DFT results

Within DFT-r2SCAN, Pb2(SeO4)F2 [C2/c] is found to have a mean net atomic charge of Pb from Bader analysis of 1.59 e, a mean net atomic charge of Se from Bader analysis of 2.95 e, a mean net atomic charge of O from Bader analysis of -1.13 e and a mean net atomic charge of F from Bader analysis of -0.80 e.

Lu2MgS4 [Fd-3m] was studied in r²SCAN shifted to the HSE06 gap, where its E_onset (direct absorption, α = 10/μm) equals 4.10 eV, its direct absorption coefficient at 589 nm equals 0.00 per μm and its ideal solar cell efficiency η (thickness L = 0.5 μm, direct absorption) equals 0.9 %.

La3AgSiTe7 [P63] was studied in r²SCAN+rVV10, where its formation enthalpy equals -1.3 eV per atom.

Within r²SCAN+rVV10, CsPb3Br7 [C2/m] is found to have an average volume of cesium atoms by Bader partitioning of 39.0 Å³, an average volume of lead atoms by Bader partitioning of 25.2 Å³ and an average volume of bromine atoms by Bader partitioning of 37.3 Å³.

Within DFT-r2SCAN, MgIrCuZn [Pmmm] is found to have a resistivity–mean free path product along the worst axis of 15.0 ×10⁻¹⁶ Ω m².

CoMnCr2O6 [R3] was studied in r²SCAN+U, where its single-crystal elastic constant C11 equals 371 GPa, its single-crystal elastic constant C12 equals 156 GPa, its single-crystal elastic constant C13 equals 148 GPa, its single-crystal elastic constant C33 equals 330 GPa, its single-crystal elastic constant C44 equals 117 GPa and its single-crystal elastic constant C14 equals -2.7 GPa.

LaSc2Pd2 [I4/mmm] was studied in DFT-r2SCAN, where its average volume per atom equals 23 Å^3/atom.

Within DFT-HSE06, ordered ZnSn0.5Si0.5As2 [I-42m] is found to have a calculated band-gap energy of 0.8 eV.

Within DFT-r2SCAN, ordered BaIn0.5Al0.5 [Imm2] is found to have a Ba 5d contribution to N(EF) in states per eV per Ba atom of 0.65, an In 5s contribution to N(EF) in states per eV per In atom of 0.020, an In 5p contribution to N(EF) in states per eV per In atom of 0.52 and an Al 3p contribution to N(EF) in states per eV per Al atom of 0.63.

Ti3TaRu4 [I4/mmm] was studied in DFT-r2SCAN, where its density of states at the Fermi energy equals 0.30 per eV per atom.

Within r²SCAN+rVV10, Cs6AuH3F2 [C2/m] is found to have a F-site Vzz of -0.135 ×10²¹ V/m² and an electric field gradient asymmetry η at the fluorine nucleus of 0.02.

The Mössbauer signal from 121Sb nuclei in Tl2CeSb2S6 [C2/m] was studied in r²SCAN+rVV10, where its Sb isomer shift relative to InSb equals -8.36 mm/s, its Sb Mössbauer quadrupole coupling constant e²qQ equals 0.71 mm/s, its Sb-site Vzz equals -1.61 ×10²¹ V/m² and its electric field gradient asymmetry η at the antimony nucleus equals 0.39.

C14H16CdN2O6 [P21/c] was studied in r²SCAN+rVV10, where its calculated band-gap energy equals 3.7 eV.

Within DFT-r2SCAN, MoCrFe [R-3m] is found to have an ωp of 2.31 eV, an rms Fermi velocity ⟨v_F²⟩^(1/2) of 1.49 ×10⁵ m/s, an electrical resistivity times electron MFP of 15.3 ×10⁻¹⁶ Ω m², a lowest plasma frequency ωp of 2.18 eV, a largest principal value of ωp of 2.37 eV and a product of resistivity and electron mean free path along the most favourable axis of 14.7 ×10⁻¹⁶ Ω m².

ReAlGe [I4mm] was studied in r²SCAN shifted to the HSE06 gap, where its long-wavelength limit of the optical refractive index n∞ equals 4.21, its high-frequency relative permittivity equals 17.8, its index of refraction at 589 nm equals 4.82, its long-wavelength Δn equals 0.186, its Δn at 589 nm equals 1.101 and its E_onset (direct absorption, α = 1/μm) equals 1.15 eV.

Fr2NaCoH6 [P-3m1] was studied in DFT-r2SCAN, where its mean net atomic charge of Fr from Bader analysis equals 0.80 e, its mean net atomic charge of Na from Bader analysis equals 0.82 e, its mean net atomic charge of Co from Bader analysis equals 0.46 e and its mean net atomic charge of H from Bader analysis equals -0.48 e.